Compound, Symmetry, Functional, Remark, ω_max(Γ) [cm^-1]
In4AlPSb4, R3m, r2SCAN, without LO-TO splitting, 317